Sr₃Cu₂Au₄ (space group C2/m) | DFT-r2SCAN | CIE 1976 lightness: 74 | CIELAB a*: 3 | b* value: 3 | chroma C*: 4
Y₃Sc₅S₈ (space group R3̄m) | DFT-r2SCAN | CIE 1976 lightness: 86 | CIELAB a*: -2 | b* value: 40 | chroma C*: 40